According to r2SCAN+rVV10 with HSE06 band edges, Co incorporated on the Cd sublattice (CoCd) in BeCdTe₂ [I4̄2d, no. 122] (Δμ at the growth limit of lowest defect ΔHf) has a formation energy with Fermi level in mid gap of 0.46 eV.